{"formula": "SiO2/Si(001) stack", "case": "Si atom (bonded to 3 O at 1.62 to 1.63 Å and 1 Si at 2.48 Å; 1.2 Å from the defect's centre; 4.9 Å into the amorphous SiO2 from the interface) at an O vacancy (charge 0; 3.9 Å into the amorphous SiO2 from the interface) in a stack", "xc": "r2SCAN ΔSCF on HSE06 geometries", "remark": "atoms' shifts narrowly missed their lab check; one small model of the interface; the frozen core made Si's shifts 12% too large in test molecules; includes this model's interface dipole", "ΔBE(Si 2p) vs. the interior mean of defect-free Si [eV]": 3.47}